Simulation summary

Formula & Space group & Case & Theory & Remark & Result \\
\hline
SiO$_{2}$ on (001) silicon (model 3) & - & Si atom (bonded to 1 H at 1.46 Å and 3 O at 1.62 to 1.64 Å; bonded to the added H; 1.9 Å into the amorphous SiO2 from the interface) at a regular Si-Si bond with added H (charge 0; spin moment 1 μB; 0.5 Å into the Si from the interface) in a stack & HSE06 ΔSCF & atoms' shifts narrowly missed their lab check; one small model of the interface; the mean of any spin-split line; the passivant doesn't stay bonded at the defect; the named bond stays whole, and another breaks; the frozen core made Si's shifts 12% too large in test molecules; includes this model's interface dipole & silicon 2p core-electron binding energy relative to its average inside the Si with the defect absent 3.27 eV \\
diamond cubic Si & Fd-3m & Ga on Si's site next to Sb on Si's site, charge 0, atom: Si with 3 Si at 2.34 to 2.35 Å and 1 Ga at 2.36 Å, 2.4 Å from the defect & HSE06 ΔSCF on r²SCAN geometries & such values missed their lab check; one k-point can split like atoms by about 0.3 eV; the frozen core may make Si's shifts 10 to 20% too large & Si 2p core-level shift relative to the perfect crystal -0.40 eV \\
4H-SiC with SiO$_{2}$ films on its polar faces (model 2) & - & Si atom (bonded to 4 C at 1.80 to 1.91 Å; 1.8 Å from the defect's centre; 1.4 Å into the 4H-SiC from the interface at the C face (000-1) of 4H-SiC) at a C dangling bond (backed by three Si) (charge -1; 0.8 Å into the 4H-SiC from the interface at the C face (000-1) of 4H-SiC) in a stack & HSE06 ΔSCF & atoms' shifts narrowly missed their lab check; one small model of the interface; the frozen core made Si's shifts 12% too large in test molecules & change in the same atom's Si 2p binding energy on introducing the defect -0.95 eV \\
HfO2/SiO2 on Si(001) & - & Si atom (bonded to 1 H at 1.53 Å, 1 O at 1.70 Å and 3 Si at 2.43 to 2.53 Å; bonded to the added H; 0.2 Å into the Si from the Si/SiO2 interface at the channel's upper face) at interstitial H (charge -1; 0.9 Å into the amorphous SiO2 from the Si/SiO2 interface at the channel's upper face) in a stack & r²SCAN ΔSCF on HSE06 geometries & atoms' shifts narrowly missed their lab check; one small model of the interface; the frozen core made Si's shifts 12% too large in test molecules & change in the same atom's Si 2p binding energy on introducing the defect -0.72 eV \\
sinoite (disilicon dinitride oxide) & - & N on the O site neighboring an interstitial H atom, charge 0, atom: Si with 4 N at 1.71 to 1.73 Å, 1.7 Å from the defect & r²SCAN ΔSCF & such values missed their lab check; the frozen core may make Si's shifts 10 to 20% too large & Si 2p core-level shift relative to the perfect crystal -0.37 eV; initial-state contribution to the Si 2p core-level shift relative to the perfect crystal -0.28 eV; screening contribution to the Si 2p binding-energy shift with respect to the pristine crystal -0.09 eV \\
quartz (silicon dioxide) & P3$_{2}$21, No. 154 & interstitial F atom, charge +1, atom: Si with 4 O at 1.58 to 1.79 Å, 2.6 Å from the defect & r²SCAN ΔSCF & such values missed their lab check; metastable, as the same atoms form a lower defect; a lower, rearranged state exists; the frozen core may make Si's shifts 10 to 20% too large & Si 2p core-level shift relative to the perfect crystal 1.83 eV; initial-state contribution to the Si 2p core-level shift relative to the perfect crystal 1.91 eV; screening contribution to the Si 2p binding-energy shift with respect to the pristine crystal -0.08 eV \\